DFT results

Compound & Symmetry & Functional & Theoretical SOC-corrected minimum direct gap [eV] \\
\hline
triclinic Sb4O2S3 & P-1, no. 2 & r2SCAN+rVV10 & 0.74 \\
orthorhombic ordered In0.2Ga0.8I & Immm, no. 71 & r2SCAN+rVV10 & 1.26 \\
monoclinic YPbRbO3 & P21/m, no. 11 & r2SCAN+rVV10 & 3.13 \\
C13H9I4N & P-1 & r2SCAN+rVV10 & 1.49 \\
hexagonal TaCsS3 & P63mc, no. 186 & r2SCAN+rVV10 & 0.54 \\
rhombohedral ordered Mg0.75Hg0.25Cl2 & R-3m, no. 166 & r2SCAN+rVV10 & 2.86 \\
monoclinic HgAg2Tl2F6 & C2/m, no. 12 & r²SCAN & 2.45 \\
orthorhombic Nb2Tl5S4Br9 & Immm, no. 71 & r2SCAN+rVV10 & 1.86 \\
monoclinic C12H14CdI2N2 & C2/c, no. 15 & r2SCAN+rVV10 & 3.75 \\
Cs3Ca2PaTe6 & C2/m & r2SCAN+rVV10 & 1.24 \\
hexagonal TlV3O12Se2 & P63, no. 173 & r²SCAN & 2.91 \\
AgBiS2 & R-3m & r2SCAN+rVV10 & 1.76 \\
monoclinic HfAgTlSeS2 & P21/m, no. 11 & r²SCAN & 0.99 \\
Tl3Sn2TaSe6 & C2/m & r2SCAN+rVV10 & 0.40 \\
trigonal BiCaRbI6 & P312, no. 149 & r2SCAN+rVV10 & 2.07 \\
orthorhombic PbRb3Cl5 & Pnma, no. 62 & r2SCAN+rVV10 & 4.05 \\